crystal & symmetry & theory & result \\
\hline
NiIrZn & C2/m & DFT (r2SCAN) & imaginary part of the interband dielectric function at 0.5 eV 74; imaginary part of the interband dielectric function at 0.75 eV 73; imaginary part of the interband dielectric function at 1 eV 60; imaginary part of the interband dielectric function at 1.25 eV 46; imaginary part of the interband dielectric function at 1.5 eV 36; imaginary part of the interband dielectric function at 2 eV 24 \\
TaSb & P4/nmm & r²SCAN+rVV10 & imaginary part of the interband dielectric function at 0.5 eV 54; imaginary part of the interband dielectric function at 0.75 eV 53; imaginary part of the interband dielectric function at 1 eV 40; imaginary part of the interband dielectric function at 1.25 eV 32; imaginary part of the interband dielectric function at 1.5 eV 26; imaginary part of the interband dielectric function at 2 eV 24 \\
Pd5InSn & P4/mmm & DFT (r2SCAN) & imaginary part of the interband dielectric function at 0.5 eV 17; imaginary part of the interband dielectric function at 0.75 eV 19; imaginary part of the interband dielectric function at 1 eV 42; imaginary part of the interband dielectric function at 1.25 eV 35; imaginary part of the interband dielectric function at 1.5 eV 35; imaginary part of the interband dielectric function at 2 eV 20 \\
HfTiB3 & Cmcm & DFT (r2SCAN) & imaginary part of the interband dielectric function at 3 eV 14; imaginary part of the interband dielectric function at 5 eV 10 \\
Sr2Au4Ga3Sn & P-4m2 & DFT (r2SCAN) & imaginary part of the interband dielectric function at 0.5 eV 54; imaginary part of the interband dielectric function at 0.75 eV 48; imaginary part of the interband dielectric function at 1 eV 31; imaginary part of the interband dielectric function at 1.25 eV 33; imaginary part of the interband dielectric function at 1.5 eV 28; imaginary part of the interband dielectric function at 2 eV 16 \\
SrMgPd2Zn2 & P-3m1 & DFT (r2SCAN) & imaginary part of the interband dielectric function at 3 eV 6.1; imaginary part of the interband dielectric function at 5 eV 3.1 \\
Hf4AlGe7 & I-4m2 & DFT (r2SCAN) & imaginary part of the interband dielectric function at 0.5 eV 45; imaginary part of the interband dielectric function at 0.75 eV 37; imaginary part of the interband dielectric function at 1 eV 39; imaginary part of the interband dielectric function at 1.25 eV 35; imaginary part of the interband dielectric function at 1.5 eV 31; imaginary part of the interband dielectric function at 2 eV 29 \\
MgAg2In2 & Pmmn & DFT (r2SCAN) & imaginary part of the interband dielectric function at 0.5 eV 39; imaginary part of the interband dielectric function at 0.75 eV 30; imaginary part of the interband dielectric function at 1 eV 23; imaginary part of the interband dielectric function at 1.25 eV 22; imaginary part of the interband dielectric function at 1.5 eV 24; imaginary part of the interband dielectric function at 2 eV 24 \\
MgAuBi & F-43m & r²SCAN+rVV10 & imaginary part of the interband dielectric function at 0.5 eV 17; imaginary part of the interband dielectric function at 0.75 eV 16; imaginary part of the interband dielectric function at 1 eV 15; imaginary part of the interband dielectric function at 1.25 eV 15; imaginary part of the interband dielectric function at 1.5 eV 15; imaginary part of the interband dielectric function at 2 eV 15 \\
ScIrGaAl4 & P4/mmm & DFT (r2SCAN) & imaginary part of the interband dielectric function at 3 eV 13; imaginary part of the interband dielectric function at 5 eV 11 \\
CaMgPdAg & F-43m & DFT (r2SCAN) & imaginary part of the interband dielectric function at 3 eV 4.7; imaginary part of the interband dielectric function at 5 eV 2.8 \\
MgCu3Au4 & Pmma & DFT (r2SCAN) & imaginary part of the interband dielectric function at 3 eV 7.7; imaginary part of the interband dielectric function at 5 eV 4.4 \\